[PBEsol] VSe (Cmcm), Ta substituting for V, 1 in 16 (remark: doubtful): energy of substitution = 0.9 eV
[PBEsol] ilmenite-type ZnSiO₃ (R3̄, No. 148), Rh replacing Si, 1 in 8: energy of substitution = 6.8 eV
[PET-OMat-S+D3(BJ) (machine-learned potential)] Nb4Pt5Sn5 (P1), Zn substituting for Pt (7-fold site), 1 in 10: energy of substitution = 2.6 eV
[BEEF-vdW] rhombohedral Cd₃Zn₅Se₄Te₄ (R3m, No. 160), S replacing Se (site 4 of 4), 1 in 12 (remark: doubtful: it includes the strain energy of another functional's geometry): energy of substitution = -0.1 eV
[HSE06] tetragonal Ba₂Pd₄Sn₃Bi (P4̄m2, No. 115), Cd replacing Sn (4-fold site), 1 in 9: energy of substitution = 0.3 eV
[BEEF-vdW] tetragonal V₄N₃ (I4/mmm, No. 139), Fe replacing vanadium (5-fold site), 1 in 20 (remark: doubtful: it includes the strain energy of another functional's geometry): energy of substitution = 2.0 eV
[PET-OMAD-S (machine-learned potential)] C15 TaV₂ (Fd3̄m, No. 227), Ga replacing vanadium, 1 in 16: energy of substitution = -0.5 eV
[PET-OMat-S (machine-learned potential)] cubic Nb₆FeSn (Pm3̄, No. 200), Ti replacing Nb, 1 in 24: energy of substitution = -0.2 eV
[PBEsol] tetragonal BeZnGe₂As₄ (I4̄2m, No. 121), Sn replacing As, 1 in 16 (remark: doubtful): energy of substitution = 1.0 eV
[r²SCAN+rVV10] Mo2Sb3 (C2/m), Sn substituting for Sb (site 3 of 3), 1 in 18 (remark: doubtful: it includes the strain energy of another functional's geometry): energy of substitution = 0.1 eV
[PET-OMAD-S (machine-learned potential)] tetragonal In₄AlPAs₄ (I4̄m2, No. 119), Ge replacing As (next to 2 Al and 2 In), 1 in 12: energy of substitution = 1.2 eV
[LDA] monoclinic Ag₆Al₅ (Cm, No. 8), Ge replacing Al (next to 4 Ag and 8 Al), 1 in 15 (remark: doubtful: it includes the strain energy of another functional's geometry): energy of substitution = 0.5 eV
[r2SCAN] orthorhombic KAgCO₃ (Ibca, No. 73), N replacing O (4-fold site), 1 in 12: energy of substitution = 3.9 eV
[PET-OMat-S+D3(BJ) (machine-learned potential)] monoclinic Sn₂SSe₂Te (C2/m, No. 12), Sb replacing Te, 1 in 4: energy of substitution = 0.9 eV
[AM05] orthorhombic Cd₂GeAs₄ (Pnma, No. 62), Mn replacing Ge, 1 in 4 (remark: doubtful: it includes the strain energy of another functional's geometry): energy of substitution = 1.4 eV
[PBEsol] rhombohedral In₃Ga₂PSb₄ (R3m, No. 160), Te replacing Sb (site 2 of 4), 1 in 16: energy of substitution = 0.0 eV
[r²SCAN+rVV10] orthorhombic ZnSiN2 (Pna21), Co substituting for Zn, 1 in 8: energy of substitution = 1.1 eV
[N12] monoclinic Li₂In₂STe₃ (C2, No. 5), I replacing Te (site 1 of 2), 1 in 12 (remark: doubtful: it includes the strain energy of another functional's geometry): energy of substitution = 0.7 eV
[SG4] HfZr2Ti3N6 (P2/m), C substituting for N (next to 4 Ti and 2 Zr), 1 in 12 (remark: doubtful: it includes the strain energy of another functional's geometry): energy of substitution = 1.6 eV
[r²SCAN+rVV10+SOC] orthorhombic Pb₄SSe₃ (Cmmm, No. 65), I replacing Se (site 1 of 2), 1 in 12 (remark: doubtful: it includes the strain energy of another functional's geometry): energy of substitution = 0.3 eV
[r²SCAN+SOC] Ba2CuZn3Sn4 (C222), Ge substituting for Sn (site 1 of 3), 1 in 12: energy of substitution = 0.3 eV
[PBEsol] L12 VCo₃, Nb replacing vanadium, 1 in 8: energy of substitution = 0.2 eV
[r2SCAN] tetragonal Ti₂CrCoPt₂Al₂ (P4̄m2, No. 115), Mn replacing Pt (site 1 of 2), 1 in 8: energy of substitution = 2.2 eV
[HSE06] 6R-TaS₂, In replacing Ta (site 1 of 2), 1 in 8 (remark: doubtful: it includes the strain energy of another functional's geometry): energy of substitution = 2.8 eV
[MACE-MPA-0 (machine-learned potential)] tetragonal Hf₄InSn (P4/mcc, No. 124), Nb replacing Hf, 1 in 16: energy of substitution = 0.5 eV
[OFR2] monoclinic Mg₂C₃ (C2/m, No. 12), Zn replacing Mg, 1 in 24 (remark: doubtful: it includes the strain energy of another functional's geometry): energy of substitution = 1.5 eV
[r²SCAN+D3(BJ)] HfSn4Se10 (C2/m), As substituting for Se (site 4 of 5), 1 in 20: energy of substitution = 1.8 eV
[PBEsol] delta-Pd₂Al₃, W replacing Al (6-fold site), 1 in 18: energy of substitution = 4.3 eV
[HSE06] tetragonal Ru₃RhAl₄ (P4/mmm, No. 123), Cd replacing Al (next to 4 Rh and 4 Ru), 1 in 16: energy of substitution = 3.4 eV
[r2SCAN] cubic ZnInSn (F4̄3m, No. 216), Al replacing Zn, 1 in 8: energy of substitution = 0.2 eV
[PET-OMat-S (machine-learned potential)] monoclinic wolframite ScNbO₄, Pb replacing Sc, 1 in 4: energy of substitution = 7.3 eV
[MACE-MPA-0 (machine-learned potential)] kesterite Cu₂ZnSnSe₄, Cl replacing Se, 1 in 20: energy of substitution = -0.1 eV